Computed values

When a trirutile CoO6Sb2(100) slab (9.3 Å thick layer) is calculated with GGA-PBEsol, the mean nearest-neighbour (NN) spacing is 1.969 angstrom, the slab thickness d between the centres of the outermost atoms is 9.014 angstrom and the minimum interatomic distance is 1.926 angstrom.

When a neutral Se-on-S antisite (next to 3 V) in WVS2Se2 (space group P3m1) (24-atom cell, from the pure elements) is calculated with GGA-PBE (remark: doubtful: it includes the strain energy of another functional's geometry), the E_form is 0.5 eV.

We ran optB88-vdW on Cd3CoS2Se2 (space group Amm2, #38) (remark: doubtful: it includes the strain energy of another functional's geometry) and found that its E_f is -0.5 eV per atom.

We ran LDA on ordered SnS1.5Te0.5 (space group R-3m, #166) (remark: doubtful: it includes the strain energy of another functional's geometry) and found that its E_f is -0.4 eV per atom.